Calculated properties

orthorhombic Pca2_1 ZrO₂:Y (6.25% of cation sites) with compensating vacancies on 1.56% and additional uncompensated vacancies on 3.12% of the O sites (fully relaxed, one Zr₃₀Y₂O₆₁ special quasirandom structure (SQS), single-domain, x_1 along the long axis and x_3 along P, with P referenced to fluorite) was studied in LDA (remark: not checked against measurements), where its stiffness matrix element C44 equals 79 GPa, its stiffness matrix element C55 equals 82 GPa and its stiffness matrix element C66 equals 111 GPa.

Mo-substituted orthorhombic Pca2_1 ZrO₂ (Mo on 6.25% of cation sites) compensated by vacancies on 3.12% of cation sites (fully relaxed, one Zr₂₉Mo₂O₆₄ special quasirandom structure (SQS), single-domain, x_1 along the long axis and x_3 along P, with P referenced to fluorite) was studied in PBEsol (remark: not checked against measurements), where its stiffness matrix element C44 equals 72 GPa, its stiffness matrix element C55 equals 72 GPa and its stiffness matrix element C66 equals 107 GPa.